Simulation summary

Crystal	Space group	Case	Method	Remark	Surface energy per unit area [J/m2]
mercury zinc selenide HgZnSe2	Pna21	(100) slab, film thickness 14.3 Å	PBEsol+D3(BJ)	doubtful: it includes the strain energy of another functional's geometry	0.47